FeNiAs [P-62m], spins up-up-down; WC; magnetic moment per atom 0.26 Bohr magnetons per atom